First-principles data

Within r2SCAN, PdCuAu₂ (P4/mmm, tetragonal) is found to have a Pd 4d partial density of states at the Fermi level per eV per Pd atom of 0.21, a Cu 3d partial density of states at the Fermi level per eV per Cu atom of 0.15 and an Au 5d partial density of states at the Fermi level per eV per Au atom of 0.098.